{"compound": "Y6NiAl2", "space_group": "Immm", "system": "(100) facet", "method": "PET-MAD", "adsorption energy of whole H2 by a learned potential, which relaxed the structures [eV]": -0.23, "energy of H2's fragments side by side by a learned potential, which relaxed the structures [eV]": -1.30}